DFT results

transition-state theory on rev-vdW-DF2//r2SCAN+rVV10 gives the reaction O-Mg(C5H5)* + H2 → O-MgH* + CpH (co-reactant's ligand exchange; following O-H* + MgCp2 → O-Mg(C5H5)* + CpH; the grafted Mg is bonded to one O and one OH of the surface) on α-cristobalite SiO2(101) with 4.9 single silanols per nm² (1.63 nm² cell) (remark: r2SCAN+rVV10 missed its lab check on barriers; the products lie above the transition state) a log10 of the number of barrier crossings per second per free site from the gas at 1 Torr and 100 °C of -10.3, a log10 of the number of barrier crossings per second per free site from the gas at 1 Torr and 200 °C of -7.3, a log10 of the number of barrier crossings per second per free site from the gas at 1 Torr and 300 °C of -5.4 and a log10 of the number of barrier crossings per second per free site from the gas at 1 Torr and 400 °C of -4.1.